crystal  case  functional  remark  ¹⁷O quadrupolar coupling constant C_Q [MHz]  quadrupole asymmetry parameter η
amorphous InGaZnO4  O atom (neighbours Zn at 1.88 Å (which has 4 O), Zn at 1.88 Å (3 O), In at 2.05 Å (5 O); 2.49 Å from the defect) at an O vacancy holding one H (charge +1; as H on metal; the missing O was bonded to 1 In, 1 Ga and 1 Zn; nearest metals Ga at 1.7 Å, Zn at 2.1 Å, In at 2.3 Å, Zn at 2.8 Å and Zn at 3.0 Å)  LAK on r2SCAN geometries  such values missed their lab check; a learned potential made the glass  3.55  0.32